- Mo(110), with half a layer of O in threefold hollows (2×1), band of the rock of CH3 bonded to Si (the highest in wavenumber of 3 such; 3 modes per cell) at the reacting site after the step SiMe3(NMe2) → SiMe3* + NMe2*, 1.1 nm² cell: r2SCAN+rVV10 (remark: such values missed their lab check in r2SCAN+rVV10; the product may have lower forms) ω_harm (intensity-weighted mean) 843 cm⁻¹, vibrational wavenumber in the harmonic approximation with hydrogen exchanged for deuterium 703 cm⁻¹
- bare Si(111)-(2×2) surface with adatoms, reaction In(CH3)3(g) → In(CH3)2* + CH3* (dissociative adsorption; In(CH3)2 goes to the Si rest atom and CH3 to the Si adatom) at an adatom and the nearest rest atom (bare Si and bare Si), 1.54 nm² cell: r2SCAN+rVV10 (remark: not checked against measurements) E_ads of the unreacted molecule (negative = bound) -1.17 eV, reaction energy relative to the separated reactants -2.87 eV
- bare (10-10)-oriented ruthenium surface, ordered monolayer of the amine C4H11N (R-NH2 → RNH2*, R = butyl), 3.49 molecules per nm², 2 per cell: optB88-vdW on rev-vdW-DF2 geometries (remark: this kind of calculation missed its lab check; such changes were mostly too negative; noisy by about 0.05 eV) Φ_coated − Φ_uncoated -2.62 eV
- a 6-atom In cluster on bare GaAs(110), lowest form found, unreacted with the surface: DFT-PBEsol (remark: the same calculation in r2SCAN+rVV10 missed its lab check; a larger cell may hold a lower, longer shape; the program warned about an electronic state; the flat form isn't level) dissociation energy for loss of one atom as an isolated adatom 0.67 eV
- a shorted capacitor of polar (Pca21) ZrO2 (111) between Ru(0001) electrodes, 6 cation planes thick, hcp Ru strained to fit the film, abrupt single-domain model, polarization counted from cubic fluorite, polarized from bottom to top, with one O vacancy just under cation plane 2 from the bottom (by its place in the cubic fluorite), on a site that is threefold in the bulk, one per 46 Å², neutral cell: r2SCAN+rVV10 (remark: not checked against measurements; the defect may be spread over several sites) defect-to-bottom-electrode electron transfer (Bader, electrode atoms only) 0.87, electrons transferred from defect to top-electrode atoms (Bader) 0.01
- Ir (Fm-3m), cleavage fracture on a (111) plane decorated with Pt_Ir substitutional defects, 3.91 Pt per nm² or 1 per 4 primitive cells of the plane, neutral cell, cut between atomic planes 2.22 Å apart: PBEsol on rescaled r2SCAN geometries (remark: not checked against measurements) relaxed W_sep (total for the two surfaces) 4.98 J/m^2
- gaseous TeOF2, name: difluorooxotellurium: binary-encounter-Bethe (BEB) theory on G0W0 levels//ωB97X-D3(BJ) (remark: not checked against measurements) Maxwellian-averaged ionization rate coefficient at an electron temperature of 2 eV 7e-17 m³/s, Maxwellian-averaged ionization rate coefficient at an electron temperature of 3 eV 7.8e-16 m³/s, Maxwellian-averaged ionization rate coefficient at an electron temperature of 5 eV 6.5e-15 m³/s, Maxwellian-averaged ionization rate coefficient at an electron temperature of 10 eV 4.1e-14 m³/s
- the aqueous cleavage of the Zr-N bond of Zr(OH)3-NHZr(OH)3 (a cluster model of the oxidised surface of a nitride of Zr) by OH⁻, 3 further explicit waters, etchant at 1 mol/L, hydrolysis: LC-ωPBE-D3(BJ)/SMD//B3LYP-D4 (remark: this method missed its lab check; the change with temperature is unreliable; the metal has fewer neighbors than in many solids, so may react far more easily than its film; the metal may hold too few waters; ωB97M-V's barriers on metals are below measured ones; forms with a further bridge, which can be much lower, were left out) log10 of the per-bond transition state theory rate in s⁻¹ at 80 °C in 1 M etchant 3.6
- single Sc atom on freestanding GaSe monolayer with one Se vacancy in the top Se layer: HSE06+rVV10 on r2SCAN+rVV10 geometries (remark: the same calculation in r2SCAN+rVV10 missed its lab check; may not be converged) transition-state energy relative to the isolated atom, for passage through the sheet -2.76 eV, energy relative to an adatom on the pristine sheet at the transition state for passing through -0.57 eV
- monoclinic ZrO2 (P2_1/c), lead on the zirconium site (Pb_Zr), net spin 1 μB at charge -1 and 0 μB at charge -2: DFT-r2SCAN (remark: one charge is never the lowest (negative U); such energies were too low in their lab check) Eem for electron capture at q = -1 (vertical, if radiative) 1.02 eV, E_abs for electron photoemission to the conduction band from q = -2 (vertical) 2.81 eV
- a single Ag adatom on Cu(111) under 1.5% of biaxial compression: transition-state theory on r2SCAN+rVV10 (remark: not checked against measurements; only a scale, as the barrier is under 3 kT) k_hop per path along the easiest direction (T = 25 °C) 2.9e+11 s⁻¹, k_hop per path along the easiest direction (T = 100 °C) 3.9e+11 s⁻¹, k_hop per path along the easiest direction (T = 250 °C) 5.4e+11 s⁻¹, k_hop per path along the easiest direction (T = 400 °C) 6.4e+11 s⁻¹
- α-cristobalite SiO2(101) with 4.9 single silanols per nm², reaction O-Ni(C5H5)* + N2H4 → O-Ni(NHNH2)* + CpH (co-reactant's ligand exchange; following O-H* + NiCp2 → O-Ni(C5H5)* + CpH; the grafted Ni is bonded to one O of the surface), 1.63 nm² cell: transition-state theory on r2SCAN+rVV10 (remark: this method missed its lab check on barriers; the products lie above the transition state) log10 of the number of barrier crossings per second per free site from the gas at 1 Torr, 300 °C -2.2, log10 of the number of barrier crossings per second per free site from the gas at 1 Torr, 400 °C -1.8, log k (base 10, s⁻¹) referenced to the adsorbed state, T = 100 °C -7.4, log k (base 10, s⁻¹) referenced to the adsorbed state, T = 200 °C -3.2, log k (base 10, s⁻¹) referenced to the adsorbed state, T = 300 °C -0.4, log k (base 10, s⁻¹) referenced to the adsorbed state, T = 400 °C 1.5